Simulation summary

| Crystal | Space group | System | Method | Result |
|---|---|---|---|---|
| Sn<sub>2</sub>Ge<sub>7</sub>Si<sub>3</sub> | P3m1 | - | GGA-PBE | lattice constant a 4.109 Å; lattice constant c 20.37 Å |
| TiRuGe | - | (001)-cut slab, ca. 12 Å thick, in the ordered crystal's own setting | GGA-PBEsol | lattice constant a 3.944 Å; mean distance to the nearest neighbour 2.584 Å; height between the outermost atoms 9.457 Å |